First-principles data

Q: What does r2SCAN meta-GGA give for orthorhombic Mo(PO4)N [Cmc2_1]?
A: The net magnetic moment is 0.00 μB per atom.

Task: estimate the r2SCAN meta-GGA result for tetragonal Ca-Pd-Zn compound CaPd2Zn2 [I4/mmm].
Answer: net magnetic moment 0.00 μB per atom

Q: What does r2SCAN+rVV10 give for cubic tin fluoride SnF3 [Fm-3m]?
A: The net magnetic moment is 0.00 μB per atom.

Q: What does HSE06 hybrid DFT give for Ba3PbS4 [Pm-3m]?
A: The net magnetic moment is 0.00 μB per atom.